Calculated properties

Sr2Zr2N2S3 (C2/m)
functional: HSE06
calculated Eg (direct): 3.23 eV
calculated electronic band gap Eg with SOC included: 2.78 eV